Calculated properties

[r2SCAN+D3(BJ)] TaW3S8 (Pmm2), at 8 GPa: N(E) within ~0.4 eV of EF = 0.200 states/eV per atom